[r²SCAN+U] K2LiMnO4 [C2/m], at 300 K: phonon frequency below which 50% of the heat is carried for a grain size of 100 nm = 63 cm^-1, phonon frequency below which 90% of the heat is carried for a grain size of 100 nm = 173 cm^-1